## Sc3Co2Pt in P4/mmm
DFT-r2SCAN results
Vzz(Pt): -14.4 ×10²¹ V/m²
Pt quadrupolar asymmetry parameter ηQ: 0.00

## Y2AuZn3Al4 in P-4m2, no. 115, 197Au Mössbauer effect
DFT-r2SCAN results
nuclear quadrupole splitting of Au: -1.37 mm/s
Vzz(Au): -12.9 ×10²¹ V/m²
Au quadrupolar asymmetry parameter ηQ: 0.00

## AlInP2 (100) [zincblende (110)]/Au2O3 (110) junction
r2SCAN+rVV10 with HSE06 band edges results
remark: this method missed its lab check
barrier height for electrons going from Au2O3 to AlInP2: -0.19 eV

## CdO in Fm-3m, Mg on Cd's site, in the growth that favours it most
r2SCAN with HSE06 band edges results
energy of formation for net charge 0 with the electron chemical potential at the VBM: 0.53 eV